| Formula | Symmetry | System | Theory | Calculated direct gap E_g,dir [eV] |
|---|---|---|---|---|
| K4Pt2SeTe3 | Cm, no. 8 | (100) in-plane biaxial strain of -0.8% | r2SCAN | 1.423 |